SnPt3Te8 in C2/m | DFT-LDA (remark: doubtful: it includes the strain energy of another functional's geometry) | ΔE relative to the P-3m1 configuration 11.56 meV atom⁻¹
Li3MoO3Cl3 in R3, #146 | WC | average electron effective mass 3.38 m_0
Ti2Pt8Zn3InGa2 in I4/mmm, #139 | PET-OMat-S (machine-learned potential) | lowest optical phonon frequency at Γ (imaginary shown as negative) 39.57 cm-1
AgSnSb in P3m1, +0.5% biaxial strain in the (0001) plane | vdW-DF-C09 (remark: doubtful: it relaxed to a cell whose proportions differ from the given one's by over 8%) | calculated band-gap energy 0.00 eV
GaBSbAs in Pmm2, #25 | PET-MAD-S 1.6 (machine-learned potential) | volume per atom 20.4 Å³ per atom
TaMoRh8 in Cmmm, -2% biaxial strain in the (001) plane | HSE06 hybrid DFT | calculated band-gap energy 0.00 eV
Ge2Te in Cmcm, #63, on the lattice of Si2Te | HSE06 hybrid DFT | near-Fermi-level density of states (DOS, window half-width ≈ 0.2 eV) 0.096 states/eV per atom
PdPbI6 in R-3m, #166, +1.5% biaxial strain in the (0001) plane | PBEsol+DMFT | largest screened d-shell local moment in the paramagnetic phase 0.010 μB | largest instantaneous d-shell moment m_inst 0.800 μB | ratio of the quasiparticle effective mass to the band mass 1.007
Pt2SiSn in Fdd2, #43 | GGA-PBEsol | calculated band-gap energy 0.00 eV
Hf4Zr4CN in C2/m | r2SCAN meta-GGA | volume per atom 18.9 Å³ per atom
Be3Zn3Se4Te2 in P3m1 | GGA-PBEsol | volume per atom 21.5 Å³ per atom
Rh2Ni3 in I4/mmm, #139 | PET-OMat-S (machine-learned potential) | lowest optical phonon frequency at Γ (imaginary shown as negative) 105.4 cm-1